Calculated properties

r²SCAN predicts that TiNb2O6 (P321) has a density of 5.42 g/cm³, an energy above competing phases of 49 meV/atom and a cohesive energy of 6.77 eV/atom.

r²SCAN predicts that the (120) surface of Pd5Zn2As (Pbam) has a work function of 4.59 eV.